DFT results

- N₂TiZr (010) surface (space group Pmmn), 6.7 Å film: PBEsol work function 2.7 eV
- GeSe₄Sn (space group P2/m), 2D slab, 2 layers: PBE+D3(BJ) (remark: doubtful) work function 5.7 eV
- MnP (manganese monophosphide) (space group Pnma), (001) slab, 5.8 Å film: PBE (remark: doubtful) work function 5.2 eV
- fluorite-type platinum dialuminide (110) surface (space group Fm-3m), 10.4 Å film: PBE work function 4.5 eV
- B₄V₃ (100) surface (space group Immm), 7.4 Å film: r2SCAN work function 4.6 eV
- In₂PSb (11-20) surface (space group R-3m), 6.0 Å film: PBE+D4 work function 4.2 eV
- fluorite-type cobalt disilicide (110) surface, 9.4 Å film: PBEsol work function 5.0 eV [lab value: CoSi2 (Fm-3m): work function 4.4 eV]
- NiAs-type zirconium monotelluride (11-20) surface, 5.5 Å film: PBEsol work function 3.7 eV